Calculated properties

Th5Ir2Pt2Cd (P2/m) / r²SCAN / shear elastic modulus: 25 GPa / E: 70 GPa
monoclinic Tc2CrO2F7 (C2, No. 5) / r²SCAN+U / shear elastic modulus: 43 GPa / E: 94 GPa
tetragonal Cr-Co-Al compound CrCoAl2 (P4/mmm, No. 123) / r²SCAN / shear elastic modulus: 94 GPa / E: 227 GPa
tetragonal Mn-Ir-Al compound Mn4Ir3Al (I-4m2, No. 119) / r²SCAN / shear elastic modulus: 92 GPa / E: 235 GPa
cubic Fe-Ir compound FeIr (Pm-3m, No. 221) / r²SCAN / shear elastic modulus: 98.2 GPa / E: 261 GPa
Sc5Pt2Bi (C2/c) / r²SCAN / shear elastic modulus: 32 GPa / E: 86 GPa
monoclinic SrTl2As2O7 (C2, No. 5) / r²SCAN / shear elastic modulus: 15 GPa / E: 41 GPa
olivine cobalt(III) phosphate / r²SCAN+U / shear elastic modulus: 56 GPa / E: 130 GPa
MnNi6Be3Si2 (P4/mmm) / r²SCAN / shear elastic modulus: 82 GPa / E: 215 GPa
orthorhombic GaFe3O4F4 (Pmc21, No. 26) / r²SCAN+U / shear elastic modulus: 39 GPa / E: 104 GPa
cubic lutetium nickel hydride LuNi3H (Pm-3m, No. 221) / r²SCAN / shear elastic modulus: 61 GPa / E: 163 GPa
P4O9 (P21/m) / r²SCAN+rVV10 / shear elastic modulus: 24 GPa / E: 61 GPa